Simulation summary

Crystal  Space group  System  Method  Remark  Result  observed
PtSSe  P3m1  neutral Pt-on-Se antisite (site 2 of 3), 36-atom cell  rev-vdW-DF2  -  density of states within about 0.4 eV of the Fermi energy 0.195 states/eV per atom  -
Mg3Ag2Ga9  C2/m, No. 12  (100) surface plane, 12.0 Å film  N12  doubtful  density of states within about 0.2 eV of the Fermi energy 0.353 states/eV per atom  -
2H-WTe2  -  scandium at the tungsten position (Sc_W), 1 in 8  r²SCAN+rVV10  -  lattice constant a 3.579 angstrom; cell length c 14.18 angstrom; average nearest-neighbor distance at the 6-coordinate dopant site 2.834 angstrom; lattice volume change on a per-atom basis 2.119 %  -
In5N2As2Sb  Cm, No. 8  -  r²SCAN  -  density of states within about 0.2 eV of the Fermi energy 0.093 states/eV per atom  -
huanzalaite (MgWO4)  -  lanthanum at the tungsten position (La_W), 1 in 8  r²SCAN  doubtful: the cell isn't fully relaxed  cell spin magnetic moment 3 μ_B; largest on-site spin moment 0.738 μ_B  -
AgZn4  Immm, No. 71  (001) surface plane, 20.4 Å film  OFR2  -  density of states within about 0.2 eV of the Fermi energy 0.345 states/eV per atom  -
Nb4InSiC2  P-6m2  neutral In vacancy, 32-atom cell, from the pure elements  SevenNet-l3i5 (machine-learned potential)  -  energy of formation 1.77 eV  -
TiPt5P  P4/mmm, No. 123  hafnium at the titanium position (Hf_Ti), 1 in 4  r²SCAN+SOC  -  density of states within about 0.4 eV of the Fermi energy 0.533 states/eV per atom  -
α-cristobalite GeO2  P41212  (101) surface, 12.3 Å film  HISS  -  calculated energy band gap 6.15 eV  bulk GeO2 (rutile, P42/mnm): band gap = 4.68 eV
RbZnP  P6_3/mmc, No. 194  (11-20) surface plane, 10.1 Å film  r²SCAN  -  EA 2.10 eV  -
Sc3PdGa2  -  (101) film, about 9 Å thick ({310} on the underlying cubic axes), with In for the outermost Ga  MS-PBEl  -  density of states within about 0.2 eV of the Fermi energy 0.760 states/eV per atom  -
cubic perovskite BaMoO3  Pm-3m, No. 221  lanthanum at the barium position (La_Ba), 1 in 8  PBEsol+DMFT  -  maximum long-time d-shell magnetic moment in the paramagnetic phase 0.649 μ_B; maximum short-time (τ = 0) d-shell moment 1.832 μ_B  -